Within PBEsol, Fe5BSi2 (space group I4/mcm) is found to have a K$_{0}$ of 213 GPa.

Within PBEsol, GaPd$_{5}$ (space group Pmmn) is found to have a density of states within about 0.4 eV of the Fermi energy of 0.914 states/eV per atom, a Hill shear modulus of 38.38 GPa, a Hill-averaged Young's modulus of 108.1 GPa, a Poisson's ratio (Voigt–Reuss–Hill average) of 0.408, a longitudinal wave velocity of the polycrystalline aggregate of 4.619 km/s and a shear sound speed (polycrystalline) of 1.822 km/s.

Experimentally, TiBaO3 (phase not stated) has an electron mass of 10 m_e (smallest effective mass, slightly oxygen-deficient). Within WC, orthorhombic perovskite TiBaO$_{3}$ is found to have a m$_{e}$* of 0.78 m₀.

Within PBEsol, VTiSnN$_{4}$ (space group Cmc2$_{1}$) (remark: without LO-TO splitting) is found to have a highest optical phonon frequency at Γ of 684 cm^-1.

Tl2Ni3Se4 (space group Fmmm) (+1.2% shear strain between [010] and [100]) was studied in HSE06, where its mean nearest-neighbour distance equals 2.580 Å, its shortest Tl–neighbor distance in the first coordination shell equals 3.490 Å and its largest Tl–ligand distance in the first coordination shell equals 3.899 Å.

VWNb$_{2}$S$_{8}$ (space group Pmm2) was studied in r2SCAN+D3(BJ)-ATM (remark: doubtful), where its spin polarisation near the Fermi level equals -28.07 %.

Within optPBE-vdW, AlCoRu$_{2}$ (space group P4/mmm) is found to have a ΔE$_{f}$ of -0.18 eV/atom.

Ag2S3 (space group R-3m) (at 7.5 GPa) was studied in HSE06+D3(BJ), where its average volume per atom equals 15.8 Å^3/atom.

ordered TiS$_{1.5}$Te$_{0.5}$ (space group P3m1) (P = 6 GPa) was studied in LDA+SOC, where its density of states within about 0.2 eV of the Fermi energy equals 0.386 states/eV per atom.

NiK$_{3}$O$_{2}$ (space group P4$_{2}$/mnm) (-2% isotropic strain within the (110) plane) was studied in PBEsol (remark: doubtful: the average over energy may be far from the value at the Fermi level itself, and can even change the other way), where its density of states within about 0.4 eV of the Fermi energy equals 0.470 states/eV per atom.

Within revTPSS, RhCs$_{2}$Cl$_{5}$ (space group P4/mmm) is found to have a density of states within about 0.2 eV of the Fermi energy of 0.776 states/eV per atom and a largest local magnetic moment (spin contribution) of 0.240 Bohr magnetons.

Ti6GaSn (space group Pmm2) was studied in r2SCAN, where its average volume per atom equals 17.1 Å^3/atom.

Within HSE06, Ga$_{5}$CoSc (space group P4/mmm) is found to have an average volume per atom of 15.8 Å^3/atom.

Measurements on ZnCu (Pm-3m) find a bulk modulus of 116.2 GPa (298 K, adiabatic). ZnCu (space group Pmmn) was studied in SevenNet-l3i5 (machine-learned potential), where its K$_{0}$ equals 112 GPa.

anatase TiO2 (space group I41/amd) (-0.5% uniaxial strain along [100]) was studied in PBEsol (remark: doubtful: two programs disagree under PBEsol), where its optical reflectance for 589 nm light equals 22.09 %.

Within PET-OMat-S (machine-learned potential), IrRh$_{3}$ (space group P6$_{3}$/mmc) is found to have an average volume per atom of 14.2 Å^3/atom.

Within r2SCAN, MnGa$_{4}$CuSe$_{8}$ (space group R3m) is found to have an average volume per atom of 21.6 Å^3/atom.

Sn$_{2}$Cr (space group I4/mcm) was studied in BEEF-vdW, where its density of states within about 0.4 eV of the Fermi energy equals 0.771 states/eV per atom.

Al$_{3}$Rh$_{6}$Y$_{2}$B (space group P$\bar{6}$m2) was studied in MACE-MPA-0 (machine-learned potential), where its average volume per atom equals 16.3 Å^3/atom.

When unstrained CdS (hexagonal, P63mc) is measured, the electron mass is 0.21 m_e. Within r2SCAN, CdS (space group R3m) (uniaxial strain ∥ [1$\bar{1}$00]: -1.5%) is found to have a m$_{e}$* of 0.16 m₀.

Within LDA, Al$_{6}$Ni$_{4}$PtIr (space group I4mm) (remark: doubtful: it includes the strain energy of another functional's geometry) is found to have a ΔE$_{f}$ of -0.78 eV/atom.

WZr$_{2}$Ge$_{2}$ (space group P4/mbm) was studied in LDA+SOC, where its ΔE$_{f}$ equals -0.68 eV/atom.

U$_{2}$RhCd$_{8}$ (space group P4/mmm, #123) was studied in rVV10, where its ΔE$_{f}$ equals 0.15 eV/atom.

Within MS1, Al$_{2}$MnGe (space group Cmcm) (ISPIN = 1) (remark: doubtful: it relaxed to a cell whose proportions differ from the given one's by over 8%) is found to have a density of states within about 0.4 eV of the Fermi energy of 0.534 states/eV per atom and an energy referenced to the solution from a ferromagnetic initial guess of 151.9 meV per Mn atom.

Al$_{3}$CuCo$_{2}$ (space group P4/mmm) (-0.75% isotropic strain within the (100) plane) was studied in PET-OMat-S (machine-learned potential), where its average volume per atom equals 12.1 Å^3/atom.

NiV (space group Pm$\bar{3}$m) was studied in HSE06, where its density of states within about 0.2 eV of the Fermi energy equals 0.395 states/eV per atom, its spin polarisation near the Fermi level equals 95.88 % and its largest local magnetic moment (spin contribution) equals 1.808 Bohr magnetons.

Within rMS-RPBEl, GaFeCr$_{2}$N (space group P4/mmm) (+1.2% isotropic strain within the (001) plane) is found to have a net spin moment of 0.77 μB per atom.

Within PBEsol, IrMnTiGe (space group F$\bar{4}$3m) is found to have an average volume per atom of 13.1 Å^3/atom.

Al$_{4}$CuPt$_{3}$ (space group Pmmm) was studied in MS-PBEl, where its calculated bandgap energy equals 0.00 eV.

Within PET-OMat-S (machine-learned potential), CsUAuS3 (space group Cmcm) is found to have a ΔE$_{f}$ of -1.13 eV/atom.

Within r2SCAN, AuCuBr6 (space group R-3) (-3% biaxial strain in the (0001) plane) is found to have a cell length a of 6.380 Å, a c-axis length of 17.72 Å, a ρ of 5.902 g/cc, a mean nearest-neighbour distance of 2.538 Å, a shortest Au–neighbor distance in the first coordination shell of 2.570 Å and a largest Au–ligand distance in the first coordination shell of 2.570 Å.

Mo$_{3}$Ta$_{2}$V$_{2}$ (space group C2/m) was studied in PET-MAD-S 1.6 (machine-learned potential) (remark: without LO-TO splitting), where its highest optical phonon frequency at Γ equals 240 cm^-1.